Calculated properties

r²SCAN+rVV10 gives the (10-17) surface of SiB6CP6 (R3m) (remark: may be polar) a surface energy of 2.80 J/m2.
r²SCAN gives Hf3Al10Ga6Gd12O48 (R-3) a bulk modulus of 160 GPa.
r²SCAN predicts that ZrNpC2 (R-3m) (without spin polarization) has a formation energy of -0.36 eV/atom.
r²SCAN predicts that PtCo (R-3m) has a magnetic moment of 1.11 μB/atom. In the lab, PtCo (tetragonal, P4/mmm) shows a saturation moment per atom of 1.18 μB.
DD-RSH-CAM with spin-orbit coupling predicts that TiAlLaSrO6 (R3) has a computed band gap of 5.81 eV.
r²SCAN+U predicts that Mo4Cu2Sr3O16 (P1) has a volume of 14.3 Å³/atom.
r²SCAN gives a (201) slab of OsSiAsP (Pnma) a surface energy of 1.63 J/m2.
HSE06 gives B2TeO6 (P21/c) a computed least direct gap of 5.46 eV.
PBEsol predicts that the (105) surface of Ta3Re2 (I4/mmm) has a surface energy of 3.26 J/m2.
DD-RSH-CAM with spin-orbit coupling predicts that In3GaN4 (Pmn21) has a computed band gap of 1.13 eV.
r²SCAN gives InRhSm (P-62m) a density of 9.35 g/cm³, an energy above competing phases of 6 meV/atom and a states at Fermi level of 0.65 per eV per atom.
HSE06 predicts that Mg38GeO40 (P1) (elements: metals) has an energy of the cheapest swap of two unlike atoms of 0.07 eV.
r²SCAN+rVV10 gives La4PtSe3 (Cmmm) a formation energy of -1.99 eV/atom.
r²SCAN+rVV10 predicts that SnGe17As2 (R3m) has a volume of 23.1 Å³/atom.
r²SCAN+U predicts that v_O^0 in Ti3MnO6 (P1) (O-rich limit) has a formation energy of 5.96 eV.
r²SCAN+rVV10 gives Cd2Ca5Sr2Se3S6 (P-3m1) a shear modulus of 37 GPa and a Young's modulus of 93 GPa.
HSE06 gives SiSe2 (P42/nmc) a computed least direct gap of 2.27 eV and a computed band gap with spin-orbit coupling of 1.90 eV. When SiSe2 (phase not stated) is measured, the band gap is 2.4 eV.
r²SCAN gives TiCr2FeCa2O8 (Pmn21) a bulk modulus of 187 GPa.
r²SCAN gives ReGe2 (C2/m) a mean energy of a set of vacancies of 2.51 eV.
r²SCAN gives GaMn5Si (P4/nmm) a shear modulus of 68 GPa and a Young's modulus of 168 GPa.
HSE06 predicts that V5S8 (C2/m) has a computed least direct gap of 1.10 eV.
r²SCAN gives Ni2RhGe3 (Cmmm) a formation energy of -0.28 eV/atom.
r²SCAN gives GaBe2Ge2N5 (Cmc21) a density of 5.22 g/cm³, an energy above competing phases of 34 meV/atom and a cohesive energy of 4.92 eV/atom.
r²SCAN+D4 gives LuTe3 (P21/m) an exfoliation energy of 13.4 meV/Å².
r²SCAN predicts that Be2SrAs2 (I4/mmm) has a magnetic moment of 0.00 μB/atom.
HSE06 predicts that BaSr5V2O16As2 (P-1) has a computed least direct gap of 5.63 eV.
r²SCAN+rVV10 gives a (001) slab of TaSiTe (P4/nmm) a surface energy of 0.23 J/m2.
r²SCAN+rVV10 gives NaSrSb (F-43m) a volume of 36.6 Å³/atom.
HSE06 gives SnCs2TeSe2 (C2/m) a computed least direct gap of 2.48 eV and a computed band gap with spin-orbit coupling of 2.26 eV.
r²SCAN predicts that Nd2O3 (R-3) has a shear modulus of 51 GPa and a Young's modulus of 135 GPa.
r²SCAN predicts that LaAl3C3 (P63/mmc) has a volume of 13.4 Å³/atom.
r²SCAN+rVV10 predicts that Rb2PrTe2Br (P-3m1) has an electrons' distance to the next band at their edge of 1.95 eV, a holes' least distance to the next band, among the states near their edge of 0.00 eV, a hole mass in the lightest direction of 0.47 mₑ, a distance from the holes' edge to the other spin's of 0.00 eV and a holes' distance to the next band at their edge of 0.00 eV.